At the r2SCAN+rVV10 level, the reaction AlCl3(g) → AlCl2* + Cl* (dissociative adsorption; AlCl2 goes to the C atom and Cl to the Si atom) at two bonded surface atoms (bare Si and bare C) on otherwise H-terminated 4H-SiC(11-20) (1.07 nm² cell) shows a length of the new Al-C bond in the product of 2.01 Å and a length of the new Cl-Si bond in the product of 2.10 Å.